DFT results

* SrPb2I2Br4 in Pm: vdW-DF2 (remark: doubtful: it includes the strain energy of another functional's geometry) alloy formation enthalpy from the R-3m parent compounds SrPb2Br6 and SrPb2I6 12.71 meV/atom
* Sr2Pb4I5Br7 in Pm: rVV10 alloy formation enthalpy from the R-3m parent compounds SrPb2Br6 and SrPb2I6 7.495 meV/atom